{"formula": "SiCl4_ads on rhodium (211)", "xc": "rev-vdW-DF2", "minimum adsorbate–surface Cl–Rh distance [angstrom]": 2.50, "length of the longest Cl-Si bond within the adsorbed species [angstrom]": 2.08}